DFT results

| compound | symmetry | theory | volume [Å³/atom] |
|---|---|---|---|
| orthorhombic SrBi<sub>5</sub> | Cmmm | r2SCAN+rVV10 | 31.8 |